{"formula": "the aqueous cleavage of the Si-O bond of Si(OH)3-OGe(OH)3 (a cluster model of SiGe's oxide) by HF with H3PO4", "case": "3 further explicit waters, etchant at 1 mol/L, its parts already together, associative path", "xc": "PBE0-D3(BJ)/SMD//B3LYP-D4", "remark": "this method missed its lab check", "Gibbs energy barrier at 25 °C (largest rise from the reactants or any minimum reached first) [kJ/mol]": 53.1, "log10 of the Eyring rate per bond in s⁻¹ (25 °C, 1 mol/L of preassociated etchant)": 3.5}